First-principles data

compound  symmetry  system  method  ²⁷Al nuclear quadrupole coupling constant (NQCC) [MHz]  Voronoi atomic spin population ρ [electrons]
wurtzite AlN  P6₃mc  Na-on-Al substitution (Na_Al), charge 0, spin 1, about Cs symmetry, nucleus: Al with 4 N at 1.87 to 1.91 Å, 1.91 Å from the atom with the most spin, mean of 2 alike  DD-PBE0 on HSE06 geometries  6.31  0.000
α-Al2O3  R-3c  Hf on Al's site next to a vacancy of O, charge 0, spin 1/2, about C1 symmetry, nucleus: Al with 5 O at 1.88 to 2.02 Å, 2.91 Å from the atom with the most spin  DD-PBE0 on HSE06 geometries  -6.31  0.102